Simulation summary

Task: estimate the HISS result for an interstitial N atom (N_{i}) in m-zirconia (net spin 0 μB at charge +3 and 1 μB at charge +2).
Answer: mass-weighted displacement ΔQ between the charge states (+3/+2) 2.09 amu^½ Å and largest displacement of an atom between the charge states (+3/+2) 0.14 Å

Q: What does HISS give for As on Si's site next to interstitial Cl in diamond cubic Si [Fd-3m] (net spin 0 μB at charge +2 and 1 μB at charge +1) (remark: one charge is never the lowest (negative U); the pair isn't bound at some charges)?
A: The mass-weighted displacement ΔQ between the charge states (+2/+1) is 2.08 amu^½ Å and the largest displacement of an atom between the charge states (+2/+1) is 0.29 Å.

Q: What does DD-r2SCAN give for a Cl substitutional (Cl_{C}) in diamond (carbon) (net spin 2 μB at charge +1 and 3 μB at charge 0) (remark: the spin is unsure)?
A: The mass-weighted displacement ΔQ between the charge states (+1/0) is 1.32 amu^½ Å and the largest displacement of an atom between the charge states (+1/0) is 0.14 Å.

Q: What does HSE06 give for Cd on Ga's site next to a vacancy of Ga in wurtzite GaN [P63mc] (net spin 0 μB at charge 0 and 1 μB at charge -1, in a metastable form at charge -1) (remark: the same atoms are lower as another defect)?
A: The mass-weighted displacement ΔQ between the charge states (0/-1) is 2.92 amu^½ Å and the largest displacement of an atom between the charge states (0/-1) is 0.20 Å.

Task: estimate the DD-r2SCAN result for a pair made of Ge on the Si site and Ge on the Si site (Ge_{Si}–Ge_{Si}) in beta-silicon nitride (net spin 1 μB at charge -1 and 0 μB at charge -2, in a metastable form at charge -2) (remark: one charge is never the lowest (negative U)).
Answer: mass-weighted displacement ΔQ between the charge states (-1/-2) 2.72 amu^½ Å and largest displacement of an atom between the charge states (-1/-2) 0.42 Å

Task: estimate the HSE06 result for Mo on Al's site in wurtzite AlN [P63mc] (net spin 3 μB at charge 0 and 4 μB at charge -1, in a metastable form at charge 0).
Answer: mass-weighted displacement ΔQ between the charge states (0/-1) 1.50 amu^½ Å and largest displacement of an atom between the charge states (0/-1) 0.12 Å

Task: estimate the HSE06 result for Cr on the La site (Cr_{La}) in hexagonal lanthanum oxide [P-3m1, No. 164] (net spin 3 μB at charge 0 and 4 μB at charge -1).
Answer: mass-weighted displacement ΔQ between the charge states (0/-1) 9.53 amu^½ Å and largest displacement of an atom between the charge states (0/-1) 0.92 Å

Task: estimate the HSE06 result for interstitial H near the interface of SiO2 on the polar faces of GaN (1.2 Å into the GaN from interface 1, the Ga face, (0001), of GaN against SiO2, bonded to 1 N at charge +1, bonded to 1 Ga at charge -1) (remark: one site in one model; its depth differs with its charge; this method missed its lab check; includes rebonding).
Answer: mass-weighted displacement ΔQ between the charge states (+1/-1) 12.7 amu^½ Å

Task: estimate the HISS result for a pair made of an O vacancy defect and Ga on the Al site (Vac_{O}–Ga_{Al}) in alpha-alumina (net spin 0 μB at charge +2 and 1 μB at charge +1, in a metastable form at charge +2) (remark: one charge is never the lowest (negative U)).
Answer: mass-weighted displacement ΔQ between the charge states (+2/+1) 2.85 amu^½ Å and largest displacement of an atom between the charge states (+2/+1) 0.29 Å

Task: estimate the HISS result for Ti on Hf's site next to interstitial Li in monoclinic HfO2 [P21/c] (net spin 1 μB at charge +2 and 0 μB at charge +1) (remark: the same atoms are lower as another defect).
Answer: mass-weighted displacement ΔQ between the charge states (+2/+1) 3.18 amu^½ Å and largest displacement of an atom between the charge states (+2/+1) 0.17 Å

Q: What does HSE06 give for vanadium on the Ti site in rutile (titanium dioxide) (net spin 1 μB at charge 0 and 2 μB at charge -1) (remark: depends on the cell's size)?
A: The mass-weighted displacement ΔQ between the charge states (0/-1) is 4.01 amu^½ Å and the largest displacement of an atom between the charge states (0/-1) is 0.21 Å.

Task: estimate the DD-r2SCAN result for a pair made of a Ga vacancy defect and S on the O site (Vac_{Ga}–S_{O}) in beta-gallium oxide (on the Ga site with 4 O neighbours at a mean 1.84 Å and the O site with 3 Ga neighbours at a mean 1.87 Å, net spin 1 μB at charge 0 and 0 μB at charge -1) (remark: the same atoms are lower as another defect).
Answer: mass-weighted displacement ΔQ between the charge states (0/-1) 3.54 amu^½ Å and largest displacement of an atom between the charge states (0/-1) 0.31 Å